Computed values

Within DFT (PBEsol), Zn2OS (I-42d) (remark: doubtful) is found to have a static permittivity of 10.5.
Mg2HfO4 (C2/m) ((100) biaxial strain, ε = -1.5%) was studied in DFT (PBEsol), where its static permittivity equals 13.0.
Within r2SCAN meta-GGA, NaSrAlH6 (F-43m) is found to have a static permittivity of 11.2.
potassium orthovanadate (I-42m) ((001) biaxial strain, ε = +1%) was studied in r2SCAN meta-GGA, where its static permittivity equals 6.4.
Sr3Y4O9 (R3) was studied in DFT (PBEsol), where its static permittivity equals 17.1.
Within DFT (PBEsol), InGa2Al2P5 (I-4m2) (remark: doubtful) is found to have a static permittivity of 12.2.
ZrSnC2 (P3m1) was studied in DFT (PBEsol), where its static permittivity equals 20.1.
Within DFT (PBEsol), Ag2In2GeO6 (C2/m) (remark: doubtful) is found to have a static permittivity of 8.5.